Computed values

## BaCuFeS3 in C2221, transition: Néel
r2SCAN fit to orders, Monte Carlo results
Néel temperature TN from a fit to the energies of magnetic orderings: 357 K

## Ba₂HgP₂ in Cmc2₁, no. 36
r2SCAN results
clamped-ion permittivity ε∞ computed with the r2SCAN functional: 10.35

## MnFe₆Ga in Fm3̄m, no. 225
r2SCAN results
formation enthalpy: 0.0 eV per atom

## β-Ga2Se3 in Cc
r2SCAN+rVV10 results
calculated electronic band gap: 1.6 eV
experiment: band gap = 1.98 eV (β, 300 K, indirect, optical absorption)

## MgAl2O3(TeO3) in R-3
r2SCAN+rVV10 results
incompressibility: 70 GPa

## layered antiperovskite Li7O2Br3 in I4/mmm
r2SCAN results
formation enthalpy: -1.8 eV per atom

## CsRbSe in Pnma, no. 62
PBE results
volumetric mass density: 3.43 g cm⁻³
ΔE vs. competing phases: 5 meV per atom
crystal binding energy relative to isolated atoms: 2.44 eV per atom

## Lu2TeO6 in P312
HSE06 results
magnetization M: 0.0 μ_B/atom

## Pm₂Zn₆Si₃ in P6̄2m, no. 189
r2SCAN results
remark: 4f moments left out
magnetization M: 0.0 μ_B/atom

## RbIn5S8 in C2/m
HSE06 results
calculated electronic band gap: 2.4 eV

## CaRu₃B₂ in P6/mmm, no. 191
r2SCAN results
maximum local magnetic moment: 0.46 Bohr magnetons
μ0M: 0.24 T
abs(P(EF)): 48 %
energy of the lowest non-ferromagnetic order relative to the ferromagnetic state: 1 meV per magnetic atom

## ScPtIn in P6̄2m, no. 189
r2SCAN results
volumetric mass density: 10.12 g cm⁻³
ΔE vs. competing phases: -31 meV per atom
crystal binding energy relative to isolated atoms: 5.06 eV per atom
density of states at the Fermi energy: 0.75 per eV per atom

## Ta₄FeP in P4/mcc, no. 124, ISPIN = 1
r2SCAN results
volumetric mass density: 14.39 g cm⁻³
crystal binding energy relative to isolated atoms: 7.02 eV per atom
density of states at the Fermi energy: 0.71 per eV per atom
experiment: Ta4FeP (Nb4CoSi type, P4/mcc): density = 14.45 g/cm³ (X-ray density, X-ray diffraction)

## NaZnP in P63/mmc
HSE06 results
V/N: 20 Å3/atom

## Li₂Pt₃S₄ in Immm, no. 71
r2SCAN+rVV10 results
volumetric mass density: 7.73 g cm⁻³
ΔE vs. competing phases: 168 meV per atom
crystal binding energy relative to isolated atoms: 4.45 eV per atom

## AgAl₃As₂Se₂ in P4̄m2, no. 115
HSE06 results
calculated electronic band gap: 2.1 eV